Compound & Space group & Method & Volume [Å³/atom] \\
\hline
Sc8InGaAl2N12 & P-1 & r2SCAN & 10.8 \\